| formula | symmetry | theory | estimated energy separation from the Ce³⁺ 5d state to the conduction band minimum [eV] |
|---|---|---|---|
| CaSiN2 | #19 | PBEsol, at the ground state's structure | 1.50 |
| Sr3AlO4F | #140 | PBEsol, at the ground state's structure | 0.86 |
| YSF | #198 | PBEsol, at the ground state's structure | 0.90 |
| YOBr | #59 | PBEsol, at the ground state's structure | 0.96 |
| YAcF6 | #174 | PBEsol, at the ground state's structure | 0.84 |